First-principles data

With DFT (r2SCAN), we obtain for Nb2MnCaN4 (space group Cmcm) a density of electronic states at εF of 0.061 per eV per atom.